Computed values

We ran DFT (PBEsol) on WMoIrCo<sub>2</sub>Cu<sub>3</sub> in Pm, #6 and found that its atomic volume is 12 Å³ per atom.
We ran rev-vdW-DF2 on B replacing C (next to 3 Mo and 3 Nb) in NbWMoC<sub>3</sub> in P3m1, #156 (1 in 12) and found that its N(E) within ~0.4 eV of E<sub>F</sub> is 0.436 states/eV per atom.
When the (100) facet of LaSi<sub>2</sub>NbO<sub>8</sub> in I-4m2, #119 (3.4 Å film) is calculated with r2SCAN meta-GGA, the E<sub>vac</sub> − E<sub>CBM</sub> is 5.3 eV.
When the (010) facet of TaWSi<sub>4</sub> in Cmmm, #65 (4.0 Å film) is calculated with DFT (PBEsol), the work function φ is 4.5 eV.
When a (10-10) film of Hf (about 11 Å thick, with Sc for the outermost Hf) is calculated with DFT (PBEsol), the N(E) within ~0.2 eV of E<sub>F</sub> is 1.115 states/eV per atom.
We ran PBE0+D3(BJ) on neutral Ti on the Ca site in cubic CaTiO<sub>3</sub> (40-atom cell) (remark: doubtful) and found that its calculated largest energy gap near the Fermi level is 2.099 eV and its total spin moment m<sub>s</sub> of the cell is 2 μ_B. Experimentally, undoped CaTiO3 (perovskite) has a band gap of 3.5 eV (approximate value).
When a sheet of δ-GaSe (1 layer) is calculated with PBE+D3(BJ), the energy of cleavage is 0.3 J/m2.
When the (11-20) facet of Si<sub>2</sub>CGe in R3m, #160 (7.1 Å film) is calculated with DFT (PBE), the average distance from each atom to its closest neighbor is 2.009 Å, the geometric slab thickness excluding atomic radii is 6.534 Å and the shortest nearest-neighbor distance is 1.822 Å.
When TiVSi<sub>4</sub> in Amm2, #38 is calculated with DFT (PBEsol), the N(E) within ~0.2 eV of E<sub>F</sub> is 0.529 states/eV per atom.
We ran DFT-LDA on N replacing O in CuO in P4<sub>2</sub>/mmc, #131 (25% N) and found that its N(E) within ~0.4 eV of E<sub>F</sub> is 0.446 states/eV per atom.
When HfNbVTiO8 in Pmmm is calculated with DFT (PBEsol), the ρ<sub>calc</sub> is 6.226 g/cm^3, the average distance from each atom to its closest neighbor is 1.974 Å, the unit cell dimension a is 3.036 Å, the lattice constant b is 6.603 Å, the cell length c is 6.628 Å and the mean separation ⟨d⟩ between niobium and its 6 closest neighbors is 2.006 Å.
When the (10-10) surface of delta-AuSn in P63/mmc (15.0 Å film) is calculated with r2SCAN meta-GGA, the work function φ is 4.3 eV.
We ran optB88-vdW on Co<sub>4</sub>Pt<sub>2</sub>Ni in C2/m, #12 and found that its calculated bandgap energy is 0.0 eV.
We ran DFT (PBE) on the (010) surface of Ge2SiN4 in P21/m (6.1 Å film) and found that its E<sub>vac</sub> − E<sub>CBM</sub> is 4.9 eV.
When a neutral vacant Hg site (site 2 of 3) in CdHgS<sub>2</sub> in P3m1, #156 (36-atom cell) is calculated with revPBE (remark: doubtful: the moment doesn't fit the electron count, so bands are partly filled on this k-mesh), the calculated largest energy gap near the Fermi level is 0.452 eV and the calculated energy gap between occupied and unoccupied states is 0.000 eV.
We ran MACE-MPA-0 (machine-learned potential) on Cs<sub>2</sub>CoS<sub>2</sub> in Ibam, #72 (remark: doubtful: it relaxed to a cell whose proportions differ from the given one's by over 8%) and found that its atomic volume is 33 Å³ per atom.